Calculated properties

| Crystal | System | Method | Remark | Thermochemical threshold energy at 0 K [eV] |
|---|---|---|---|---|
| gas-phase dissociative electron attachment e⁻ + SnMe(vinyl) → Sn(vinyl)⁻ + CH3 | - | r²SCAN-D4//ωB97X-D3(BJ) | not checked against measurements | 0.95 |
| reaction HfH2Cl(g) + e⁻ → HfH2⁺(g) + Cl⁻(g) + e⁻ | - | r²SCAN-D4//ωB97X-D3(BJ) | not checked against measurements | 9.05 |
| reaction Mo(CO)5(PH3)(g) + e⁻ → Mo(CO)5⁺(g) + PH3(g) + 2e⁻ | - | B2GP-PLYP-D3(BJ)//ωB97X-D3(BJ) | not checked against measurements | 10.04 |
| gas-phase dissociative ionization e⁻ + Ga(SiMe3)Cl2 → GaCl2⁺ + SiMe3 + 2 e⁻ | - | PBE0-D3(BJ)//ωB97X-D3(BJ) | not checked against measurements | 11.23 |
| gas-phase dissociative electron attachment e⁻ + SiMe3(OCH2CF3) → SiMe2(OCH2CF3)⁻ + CH3 | - | PBE0-D3(BJ)//ωB97X-D3(BJ) | not checked against measurements | 2.60 |
| the gas-phase ion-pair formation e⁻ + RuOCl3 → RuCl3⁺ + O⁻ + e⁻ | - | r²SCAN-D4//ωB97X-D3(BJ) | not checked against measurements | 12.27 |
| gas-phase ion-pair formation e⁻ + SMe → CH3⁺ + S⁻ + e⁻ | parent molecule: methanethiyl radical | r²SCAN-D4//ωB97X-D3(BJ) | not checked against measurements | 11.07 |
| gas-phase ion-pair formation e⁻ + Hf(tBu)(OMe)3 → Hf(OMe)3⁺ + tBu⁻ + e⁻ | - | B2GP-PLYP-D3(BJ)//ωB97X-D3(BJ) | not checked against measurements | 9.00 |
| gas-phase dissociative ionization e⁻ + SnH3(NEt2) → SnH3⁺ + NEt2 + 2 e⁻ | - | B2GP-PLYP-D3(BJ)//ωB97X-D3(BJ) | not checked against measurements | 10.14 |
| gas-phase dissociative electron attachment e⁻ + SiCpCl → SiCl + Cp⁻ | - | CCSD(T)//ωB97X-D3(BJ) | not checked against measurements | 1.35 |
| gas-phase dissociative ionization e⁻ + WCl5(SMe2) → WCl5 + Me2S⁺ + 2 e⁻ | - | B2GP-PLYP-D3(BJ)//ωB97X-D3(BJ) | not checked against measurements | 9.65 |
| gas-phase dissociative ionization e⁻ + SnH2(NMe2) → SnH(NMe2) + H⁺ + 2 e⁻ | - | CCSD(T)//ωB97X-D3(BJ) | not checked against measurements | 15.02 |